Compound	Case	Method	Remark	Result
pristine Ru(10-10)	HfCl4 adsorbed on a full inhibitor layer of (dimethylamino)trimethylsilane (bound by SiMe3(NMe2) → SiC5H14N* + ½ H2; 2.2 per nm²), less one molecule per cell,, supercell area of 0.92 nm²	transition-state theory on rev-vdW-DF2//r2SCAN+rVV10	not checked against measurements; its electronic state is in doubt; r2SCAN+rVV10's magnetism here may be an artefact; with estimated vibrations	Arrhenius activation energy of molecular desorption (250 °C) 3.17 eV; log10 of the rate constant of molecular desorption in s⁻¹ (150 °C) -19.9; log10 of the rate constant of molecular desorption in s⁻¹ (250 °C) -12.7; log10 of the rate constant of molecular desorption in s⁻¹ (350 °C) -7.8
pristine (100) surface of TiN	reaction MoCl5 → MoCl4* + Cl* at a full inhibitor layer of isopropanol (bound by iPrOH → C3H7O* + ½ H2; 5.0 per nm²), 1.78 nm² surface unit cell, gas-phase pressure of 10 Pa	transition-state theory on r2SCAN+rVV10	not checked against measurements; each molecule is taken to wait as the bound ion; from a constrained structure, not a true saddle; the adsorbed precursor is ionized, so this holds only at about one per cell; with estimated vibrations	Arrhenius activation energy of the reaction from the adsorbed state (400 °C) 0.17 eV; log10 of the prefactor of the reaction from the adsorbed state in s⁻¹ (400 °C) 10.8; log10 of the rate constant of the reaction from the adsorbed state in s⁻¹ (400 °C) 9.5; log10 of the forward rate per site in s⁻¹, ignoring the reverse reaction (400 °C) 4.1
pristine W(110)	reaction [C5H4N]* + Mo(cht)(CO)3 → [C5H4N]Mo(cht)(CO)2* + CO (Mo(cht)(CO)3 = tricarbonyl(cycloheptatriene)molybdenum) at a full inhibitor layer of pyridine (bound by pyridine → C5H4N* + ½ H2; 4.7 per nm²), 1.48 nm² surface unit cell, gas-phase pressure of 10 Pa	transition-state theory on optB88-vdW//r2SCAN+rVV10	not checked against measurements; a higher saddle may lie on the way; a spectator ligand has slipped on or left its metal; an unconfirmed saddle; with estimated vibrations	log10 of the rate constant of the reaction from the adsorbed state in s⁻¹ (250 °C) -17.1
a-HfO2 (6.7 OH/nm²)	tetrakis(dimethylamido)hafnium adsorbed on a full inhibitor layer of 1-octanethiol (bound by OctSH + OH* → C8H17S* + H2O; 4.2 per nm²), less one molecule per cell,, 1.19 nm² surface unit cell, gas-phase pressure of 10 Pa	transition-state theory on HSE06-D3(BJ)//r2SCAN+rVV10	not checked against measurements; one patch of a glass that a learned potential made; with estimated vibrations	log10 of the equilibrium fractional coverage by the intact molecule, ignoring reactions (250 °C) -8.7
native oxide of molybdenum, modeled as amorphous MoO3 with 4.1 OH per nm²	tricarbonyl(trimethylenemethane)ruthenium adsorbed on a full inhibitor layer of butanethiol (bound by BuSH + OH* → C4H9S* + H2O; 4.1 per nm²), supercell area of 1.46 nm²	transition-state theory on optB88-vdW//r2SCAN+rVV10	not checked against measurements; one patch of a glass that a learned potential made; with estimated vibrations	Arrhenius activation energy of molecular desorption (250 °C) 0.87 eV; log10 of the rate constant of molecular desorption in s⁻¹ (150 °C) 7.2; log10 of the rate constant of molecular desorption in s⁻¹ (250 °C) 9.2; log10 of the rate constant of molecular desorption in s⁻¹ (350 °C) 10.5
pristine Cu(111)	reaction Ru(EtCp)(NC4H4) → C11H12NRu* + H* (by C-H scission; Ru(EtCp)(NC4H4) = (ethylcyclopentadienyl)(pyrrolyl)ruthenium) at a full inhibitor layer of butanethiol (bound by BuSH → C4H9S* + ½ H2; 6.1 per nm²), less one molecule per cell,, supercell area of 1.48 nm²	r2SCAN+rVV10	-	Bader charge of the reacting Cu atom at the transition state 0.17 e; Bader charge of the reacting C atom at the transition state 0.15 e; Bader charge of the reacting H atom at the transition state -0.07 e
alpha-cristobalite SiO2(101) with 4.9 surface Si-H sites/nm²	reaction HfCp(NMe2)3 → Hf(C5H5)(NMe2)2* + NMe2* (opening one of the surface's Si-O bonds; HfCp(NMe2)3 = (cyclopentadienyl)tris(dimethylamido)hafnium), supercell area of 1.63 nm²	HSE06-D3(BJ)//r2SCAN+rVV10	not checked against measurements	reaction energy (from the separated reactants to the adsorbed products) -0.13 eV